Computed values

hexagonal Sc3GeN2 (P63/mmc), external pressure of 1.5 GPa by r²SCAN -> density of states within about 0.4 eV of the Fermi energy 0.195 states/eV per atom